Simulation summary

- rearranged form of bare monoclinic HfO2(001), then modified (added HCl: 11.4 per nm²), recoil ejection of H2O from the surface, kick along the outward normal to the group H2O as a whole, which has 1 O-Hf bond to the surface and whose O lies 2.31 Å below the highest atom, 1.06 nm² cell at 0 K, one trajectory after a recoil of 1.796 eV: r2SCAN molecular dynamics (remark: may be off, as the trajectory didn't conserve energy well) E_kin,⊥(H2O) at t = 161.8 fs 0.12 eV